{"compound": "ZrTiCo2Si2", "space_group": "Imma", "method": "r²SCAN", "theoretical density [g/cm³]": 6.160, "average nearest-neighbor distance ⟨dNN⟩ [Å]": 2.421, "cell parameter a [Å]": 5.194, "cell length b [Å]": 5.197, "c-axis lattice parameter [Å]": 12.51, "average distance from Zr to its 9 nearest neighbors [Å]": 2.748}
{"compound": "RuCo3Al4", "space_group": "P4/mmm", "method": "OFR2", "formation energy from the elements [eV/atom]": -0.61}
{"compound": "delafossite CuAlO2", "space_group": "R-3m", "system": "-0.8% uniaxial strain along [11-20]", "method": "r2SCAN+D4", "E(ε) − E(0) [meV atom⁻¹]": 0.594, "axial stress under uniaxial loading (tensile positive) [GPa]": -2.443}
{"compound": "TaNbCu₃Al₃", "space_group": "P4mm", "system": "+3% biaxial strain parallel to (001), zero out-of-plane strain", "method": "PET-OMAD-S (machine-learned potential)", "E(ε) − E(0) [meV atom⁻¹]": 23.77, "mean in-plane stress (negative in compression) [GPa]": 8.185}